r2SCAN ΔSCF on r2SCAN+rVV10 geometries run on bare Ir(111), O atom (in CO; bonded to C) of the adsorbed product of the step CCTBA → CO* + C11H10Co2O5* (CCTBA dissociates at its Co-C bond), coverage 0.98 per nm² (remark: its lab check passed, but had no case like this; the product may have lower forms) finished: core-level O 1s binding energy (from the Fermi level, calibrated to one measured line) = 530.05 eV
ωB97M-V//ωB97X-D3(BJ) run on gas-phase reaction TiH2Cl2 + H2 → TiH3Cl + HCl (remark: this method missed its lab check on transition metals' reaction enthalpies) finished: reaction enthalpy at 298 K = 189.7 kJ/mol, Gibbs energy of reaction at 100 °C and 1 bar = 182.6 kJ/mol, Gibbs energy of reaction at 200 °C and 1 bar = 180.7 kJ/mol, Gibbs energy of reaction at 300 °C and 1 bar = 179.0 kJ/mol, Gibbs energy of reaction at 400 °C and 1 bar = 177.3 kJ/mol
PBEsol ΔSCF on r2SCAN+rVV10 geometries run on surface-hydroxylated m-HfO2(-111) (2.3 OH_t and 2.3 OH_br per nm²), O atom (in C5CrO5; bonded to C; O-C 1.14 Å; one of 2 alike) of the adsorbed product of the step Cr(CO)6 → Cr(CO)5* + CO, adsorbate coverage of 0.76 per nm² (remark: its lab check passed, but had no case like this; the product may have lower forms; less sure, as electrons probably drifted into a level that the hole pulls down) finished: core-level O 1s binding energy (from the vacuum level of the adsorbate-free surface, calibrated to one measured line) = 538.78 eV, core-level O 1s binding-energy shift (relative to the substrate's own line) = 3.43 eV
B3LYP-D4/C-PCM run on third transition structure of water cleaving the Si-O bond of Si(OSiH3)F2-OSiH3 (SiO2 cluster model) in aqueous solution, 1 further explicit water, in pure water, associative path; at this point: Si-O breaks finished: Si-O distance (bond to the leaving group) = 2.259 Å, magnitude of the imaginary frequency = 155 cm-1
r2SCAN+rVV10//rev-vdW-DF2 run on the reaction chd* → cyclo[CH2CHCHCHCHCH]* + H* on Rh(111) precovered with 3.0 PF3 per nm², 1.01 nm² cell, chd: 1,3-cyclohexadiene (remark: the same calculation in rev-vdW-DF2 missed its lab check on clean surfaces' barriers; the saddle is mainly another motion than the bond's breaking; the slab's lower magnetic state isn't used; the clean surface's value is doubtful) finished: energy of the transition state less that on the clean surface, both relative to the gas = 0.16 eV
r2SCAN ΔSCF on r2SCAN+rVV10 geometries run on H-terminated Ge(100)-(2×1) (one H per dimer atom), C atom (in C2H5Zn; bonded to 3 H and C) of the adsorbed product of the step Ge-H* + ZnEt2 → Ge-ZnEt* + C2H6, adsorbate coverage of 0.78 per nm² (remark: its lab check passed, but had no case like this; the product may have lower forms) finished: core-level C 1s binding energy (from the vacuum level of the adsorbate-free surface, calibrated to one measured line) = 289.24 eV
CCSD(T)//ωB97X-D3(BJ) run on electron ionization of gaseous Fe(CO)(NO)2 with neutral loss of Fe(NO)2 to leave CO⁺ and 2 free electrons (remark: not checked against measurements) finished: thermochemical threshold energy at 0 K = 15.30 eV
DD-r2SCAN run on bixbyite Y2O3, Si dopant on an Y site complexed with interstitial O, minimum-energy configuration at every charge state (remark: the pair may not be bound; not checked against measurements) finished: lowest principal value of the elastic dipole (positive if it expands the crystal) (charge -3, Fermi level at the valence band top) = 2.9 eV, middle principal value of the elastic dipole (positive if it expands the crystal) (charge -3, Fermi level at the valence band top) = 6.8 eV, highest principal value of the elastic dipole (positive if it expands the crystal) (charge -3, Fermi level at the valence band top) = 18.7 eV
DD-PBE0 on HSE06 geometries run on β-Ga2O3 (C2/m), S dopant on an O site, charge +1, spin 1/2, on the O site with 3 Ga at a mean 1.91 Å, about C1 symmetry, nucleus: Ga with 6 O at 1.92 to 2.06 Å, 3.25 Å from the atom with the most spin (remark: this charge is never the stable one; the isotropic part lacks core polarization) finished: isotropic ⁶⁹Ga hyperfine coupling a = -22.8 MHz, axial ⁶⁹Ga hyperfine coupling b (A∥ = a + 2b) = -0.38 MHz
RPBE//rev-vdW-DF2 run on the reaction SiH4* → SiH3* + H* on Ni/Si-terminated NiSi(111) precovered with 8.6 CO per nm², 1.16 nm² cell (remark: not checked against measurements; the surface itself rearranges; the layer rearranges into a higher form than its reference, and a lower one may exist) finished: reaction energy (each species adsorbed separately) = -0.39 eV
r2SCAN+rVV10 run on short-circuited ZrB2(0001)/Ga0.67Sc0.33N(0001)/ZrB2(0001) capacitor with a wurtzite film and Zr-terminated electrodes, film of 8 cation planes, ordered alloy, rarer cation arranged in zigzag chains, ZrB2 in the AlB2 structure strained in-plane to the film, one polarization domain (remark: not checked against measurements) finished: mean out-of-plane polar cation-anion offset in the bulk = 0.58 Å
DD-r2SCAN + one-dimensional multiphonon theory with HSE06 coupling run on GaN, Ca dopant on a Ga site complexed with a Mn dopant on a Ga site, total magnetization (μB): 2 for q = +1, 3 for q = 0 (remark: such values missed their lab check badly, and real capture can be far faster) finished: direct multiphonon capture cross-section at 300 K (hole capture at charge 0) = 6e-15 cm²
r²SCAN run on c-BAs, antisite As on the B sublattice complexed with a C dopant on an As site, charge -1, C3v symmetry, local vibrational mode: the 3rd highest of 4, in a phonon gap (remark: the cell may be too small; may depend on the cell's size and k-points) finished: share of the mode's kinetic energy (on the defect's C) = 0.71, share of the mode's kinetic energy (on a B 1.64 Å from the defect's C, the highest in share of 3 such) = 0.03, share of the mode's kinetic energy (on a B 1.64 Å from the defect's C, the 2nd highest in share of 3 such) = 0.03, share of the mode's kinetic energy (on a B 1.64 Å from the defect's C, the 3rd highest in share of 3 such) = 0.03, angle of the motion from a ⟨111⟩ direction (for the defect's C) = 1 degrees
transition-state theory on RPBE//r2SCAN+rVV10 run on otherwise H-passivated Si(001)-(2 × 1) surface, reaction GeCl3* + H* → GeCl2* + HCl(g) (elimination from an adsorbed fragment; the group's Cl leaves with the other site's H) at neighbouring atoms of two dimers in one row (Ge-GeCl3 and Ge-H), 2.36 nm² surface cell (remark: not checked against measurements; its electronic state is in doubt; the products lie above the transition state) finished: log10 of the rate constant of crossing the barrier in s⁻¹ (400 °C) = 0.8, log10 of the rate constant of crossing the barrier in s⁻¹ (600 °C) = 3.9, log10 of the rate constant of crossing the barrier in s⁻¹ (800 °C) = 5.9, log10 of the rate constant of crossing the barrier in s⁻¹ (1000 °C) = 7.2
ωB97M-V//r2SCAN+rVV10 run on a-AlF3, reaction Al* + 3 F* + TMEDA(g) → Al vacancy + AlF3(TMEDA)(g) (TMEDA = tetramethylethylenediamine) at a top Al atom (originally bonded to 5 F), surface unit cell of 1.39 nm² (remark: not checked against measurements; one site of one small amorphous model) finished: overall reaction energy per atom removed = 1.96 eV
RPBE on rescaled rev-vdW-DF2 geometries run on one Pd dopant at a first-layer Cu lattice site of the Cu(100) slab (remark: the same calculation in rev-vdW-DF2 missed its lab check on pure metals) finished: substitution energy (Pd taken from solid Pd, Cu returned to solid Cu) = -0.44 eV, segregation energy (from the like site 5.4 Å deep, negative if this site is favored) = -0.02 eV
HSE06-D3(BJ)//r2SCAN+rVV10 with a CCSD(T) cluster correction run on (101)-oriented alpha-cristobalite SiO2 with a silanol number of 4.9 OH/nm2 (all single silanols), reaction O-Sn(iPr)(NMe2)2* + NH3 → O-Sn(iPr)(NH2)(NMe2)* + HNMe2 (co-reactant's ligand exchange; following O-H* + Sn(iPr)(NMe2)3 → O-Sn(iPr)(NMe2)2* + HNMe2; the grafted Sn is bonded to one O of the surface), 1.63 nm² surface cell (remark: not checked against measurements) finished: adsorption energy before reaction (negative if bound) = -0.67 eV, reaction energy (from the separated reactants to the separated products) = 0.21 eV, reaction energy (from the separated reactants to the adsorbed products, before desorption) = -0.28 eV, desorption energy of the gaseous product = 0.50 eV
DD-RSH-CAM run on zinc-blende CdTe (F-43m), Cr on Cd's site (remark: may be too deep; this method missed its lab check on levels) finished: emission width at 300 K (hole capture at charge -1) = 0.22 eV
r²SCAN run on amorphous mixed oxide of indium, gallium and zinc in the atomic proportions 1:4:1, In atom (bonded to 5 O; 3.41 Å from the defect) at interstitial H (charge -1; as a hydroxyl; nearest metals Ga at 2.4 Å, In at 2.7 Å, Ga at 3.0 Å, Ga at 3.3 Å and Ga at 3.4 Å) (remark: such values missed their lab check, which had only other elements; a learned potential made the glass; metals trap two of the electrons, and in HSE06 such forms are almost never as stable as charge +1; includes a lasting rearrangement of the glass) finished: quadrupole coupling C_Q of ¹¹⁵In = 163 MHz, field-gradient asymmetry η = 0.30
ωB97X-D3(BJ) run on gaseous MoH(OSiF(OSiH3)2)(MeCp)(CO)(NO) finished: dipole moment = 5.69 D
RPBE//r2SCAN+rVV10 run on initially bare Pd(111), after adsorbing 11.4 Br per nm², removal of one surface atom as PdBr2(g), 0.79 nm² cell (remark: not checked against measurements; a rebuilt layer, which a real surface needn't reach; an upper bound; its electronic state is in doubt; r2SCAN+rVV10's magnetism here may be an artefact) finished: removal energy (at the easiest site found, with any ligands taken from the surface) = 1.34 eV
r²SCAN run on GaAs, N dopant on an As site complexed with an O dopant on an As site, charge +1, Cs symmetry, local vibrational mode: the 4th highest of 6, shared by the defect's N and O finished: share of the mode's kinetic energy (on the defect's N) = 0.56, share of the mode's kinetic energy (on the defect's O) = 0.39, angle of the motion from a ⟨111⟩ direction (for the defect's N) = 2 degrees
RPBE//rev-vdW-DF2 run on adsorbed CH3CNCH3 on Al-terminated Ni2Al3(10-11) (remark: the same calculation in rev-vdW-DF2 missed its lab check) finished: formation energy (against CH4(g), NH3(g) and H2(g)) = 3.01 eV
HSE06-D3(BJ)//r2SCAN+rVV10 run on a-Si3N4 (NH2 areal density = 4.3 nm⁻², NH areal density = 4.3 nm⁻²), etch step (*N)2SiF2 + HCl(g) → (*N)SiClF2 + *NH (HCl breaking the Si-N back bond; once the site has reacted with 1 HF), at the silicon atom that originally has 1.59 and 1.60 Å Si-F bonds and 1.71 and 1.73 Å Si-N bonds, losing the 1.71 Å bond, 1.16 nm² per cell (remark: r2SCAN+rVV10 missed its lab check on barriers; a higher saddle may lie on the way; its edge-sharing tetrahedra may be unusually reactive; one patch of a glass that a learned potential made; one site of one small amorphous model; the saddle covers only a later part of the step; the saddle may be that of another motion; the surface is metastable, as it has a lower form) finished: transition-state energy (relative to the separated reactants) = 0.54 eV
HSE run on GaP, Tc dopant on a Ga site, charge -1, spin 1/2, about C3v symmetry, nucleus: Ga with 4 P at 2.34 to 2.37 Å, 3.93 Å from the atom with the most spin, mean of 3 alike finished: net spin on the atom (in its Voronoi cell) = 0.034 electrons, net s spin on the atom (in its PAW sphere) = 0.015 electrons, net p spin on the atom (in its PAW sphere) = 0.014 electrons, net d spin on the atom (in its PAW sphere) = 0.004 electrons
TASK on r2SCAN geometries run on ZnTe (F-43m) with 6.25% of the Te atoms replaced by As (1.1×10²¹ cm⁻³), periodic doping, neutral charge state, lattice vectors held at pristine r2SCAN+rVV10 values, SOC off (remark: not checked against measurements) finished: dopant scattering potential for holes (rms matrix element times cell volume, between states 0.73 Å⁻¹ apart and 0.23 eV from the band edge) = 75 eV Å³
rev-vdW-DF2 run on (0001)-oriented α-Al2O3 with a hydroxylated surface (15.3 bridging OH sites/nm²), band of the C-C stretch of CH bonded to two C and Ru (one mode per cell) at the reacting site after the step O-H* + RuCp2 → O-Ru(C5H5)* + CpH, 1.4 nm² supercell (remark: such values missed their lab check in r2SCAN+rVV10; the product may have lower forms) finished: harmonic wavenumber = 1087 cm-1
HSE06 on r2SCAN geometries run on amorphous In-Ga mixed oxide with a molar In-to-Ga ratio of 1:2, O atom (bonded to 1 In and 2 Ga; 3.25 Å from the defect) at interstitial H (charge -1; as a hydroxyl; nearest metals Ga at 2.5 Å, In at 2.6 Å, Ga at 2.8 Å, In at 2.9 Å and Ga at 2.9 Å) (remark: such values missed their lab check; a learned potential made the glass; metals trap two of the electrons, and in HSE06 such forms are almost never as stable as charge +1; includes a lasting rearrangement of the glass) finished: quadrupole coupling C_Q of ¹⁷O = 3.36 MHz
HSE run on InAs, Sn dopant on an As site, q = +1, spin state 2S = 2 (remark: rough, as its electronic state depends on the k-points) finished: distance from Sn to In (the nearest In) = 2.79 Å, stretching force constant between Sn and In (the nearest In) = 5.7 eV/Å², distance from Sn to In (the 2nd to 4th nearest In) = 2.82 Å, stretching force constant between Sn and In (the 2nd to 4th nearest In) = 3.6 eV/Å²
RPBE//r2SCAN+rVV10 run on initially bare 4H-SiC(11-20), after adsorbing 14.9 H per nm², removal of one surface atom as CH4(g), 1.07 nm² cell (remark: not checked against measurements; an upper bound) finished: removal energy (at the easiest site found, with any ligands taken from the surface) = 3.68 eV
PBEsol at r2SCAN's lattice run on C (Fd-3m), As on C's site next to interstitial C, charge -1, Cs symmetry, local vibrational mode: the 2nd highest of 5 found about its light atoms (remark: the defect has a further local mode, which wasn't calculated) finished: harmonic wavenumber = 1645 cm-1
ωB97M-V/SMD//B3LYP-D4 run on the second intermediate in the aqueous cleavage of the Si-O bond of Si(OSiH3)F2-OSiH3 (a cluster model of SiO2) by water, 6 further explicit waters, in pure water, associative path; at this point: adduct finished: Si-O Wiberg bond order (bond to the leaving group) = 0.69, intrinsic atomic orbital charge on the central Si = 1.94 e, intrinsic atomic orbital charge on the leaving O = -1.02 e